Calculations on an N vacancy near the interface of Si3N4 on the polar faces of Al0.25Ga0.75N (5.3 Å into the amorphous Si3N4 from interface 2, the N face, (000-1), of Al0.25Ga0.75N against Si3N4, at a site bonded to 3 Si) with HSE06 (remark: one site in one model; shallow levels aren't counted; includes a wider rearrangement of the stack) yield an equilibrium trap charge state with the Fermi level at E<sub>v</sub> of Al<sub>0.25</sub>Ga<sub>0.75</sub>N of 3 e and a stable defect charge state at E<sub>F</sub> = E<sub>C</sub> of Al<sub>0.25</sub>Ga<sub>0.75</sub>N of -1 e. Calculations on an H interstitial near the Al<sub>2</sub>O<sub>3</sub>/Al<sub>0.25</sub>Ga<sub>0.75</sub>N(0001) interface (4.6 Å into the Al0.25Ga0.75N from interface 1, the Ga face, (0001), of Al0.25Ga0.75N against Al2O3, bonded to 1 N at charge +1, bonded to 1 Al + 2 Ga at charge -1) with r2SCAN (remark: one site in one model; shallow levels aren't counted; its depth differs with its charge) yield an equilibrium trap charge state with the Fermi level at E<sub>v</sub> of Al<sub>0.25</sub>Ga<sub>0.75</sub>N of 1 e and a stable defect charge state at E<sub>F</sub> = E<sub>C</sub> of Al<sub>0.25</sub>Ga<sub>0.75</sub>N of -1 e.